Computed values

When Y4Al2O [I4/mmm] is calculated with r²SCAN, the modulus of rigidity (G) is 41 GPa and the tensile modulus is 104 GPa.
We ran GGA-PBEsol on hexagonal Hf2Zr3Ir3 [#193] and found that its modulus of rigidity (G) is 49 GPa and its tensile modulus is 134 GPa.
When rhombohedral sodium tin bromide [#161] is calculated with r2SCAN+rVV10, the modulus of rigidity (G) is 3 GPa and the tensile modulus is 9 GPa.
When TaAlC2 [R-3m] is calculated with GGA-PBEsol, the modulus of rigidity (G) is 151 GPa and the tensile modulus is 381 GPa.
We ran r2SCAN+rVV10 on trigonal KGa3SnP4 [#156] and found that its modulus of rigidity (G) is 40 GPa and its tensile modulus is 99 GPa.
We ran r2SCAN+U on Mn6Ti5Ge7O30 [P-1] and found that its modulus of rigidity (G) is 61 GPa and its tensile modulus is 160 GPa.
We ran r²SCAN on tetragonal Si2BP [#122] and found that its modulus of rigidity (G) is 106 GPa and its tensile modulus is 247 GPa.
We ran r²SCAN on hexagonal Fe9Ga2Ge3Te8 [#187] and found that its modulus of rigidity (G) is 14 GPa and its tensile modulus is 38 GPa.
When tetragonal K4AgAu [#97] is calculated with GGA-PBEsol, the modulus of rigidity (G) is 6 GPa and the tensile modulus is 17 GPa.
We ran r²SCAN on hexagonal Zr2ZnO [#194] and found that its modulus of rigidity (G) is 72 GPa and its tensile modulus is 184 GPa.
When monoclinic ordered Sr0.25Ca0.75Al4O7 [#3] is calculated with r²SCAN, the modulus of rigidity (G) is 50 GPa and the tensile modulus is 131 GPa.
Experiment gives WSe2 (P63/mmc) a Young's modulus of 258.6 GPa (monolayer). When 3R-tungsten diselenide is calculated with r2SCAN+rVV10, the modulus of rigidity (G) is 36 GPa and the tensile modulus is 88 GPa.
When SmHgW2O8 [P-1] is calculated with r2SCAN+rVV10, the modulus of rigidity (G) is 28 GPa and the tensile modulus is 72 GPa.
We ran r2SCAN+rVV10 on hexagonal ScAl3C3 [#194] and found that its modulus of rigidity (G) is 152 GPa and its tensile modulus is 355 GPa.
When rhombohedral Cu4Mg3MoO8 [#166] is calculated with r2SCAN+U, the modulus of rigidity (G) is 48 GPa and the tensile modulus is 128 GPa.
When tetragonal Sr6V5ReO18 [#123] is calculated with r²SCAN, the modulus of rigidity (G) is 111 GPa and the tensile modulus is 278 GPa.